- BiAsO4 (I-4), at 0.5 GPa: PBEsol lowest optical-branch frequency at the BZ center (negative for an imaginary mode) 42.00 cm⁻¹
- Na2MgCd (P63/mmc): PBE lowest optical-branch frequency at the BZ center (negative for an imaginary mode) 56.46 cm⁻¹
- NiAg (P-6m2): PBE lowest optical-branch frequency at the BZ center (negative for an imaginary mode) 90.97 cm⁻¹
- CaSnZr2Se6 (P4/mmm): PBE lowest optical-branch frequency at the BZ center (negative for an imaginary mode) -114.5 cm⁻¹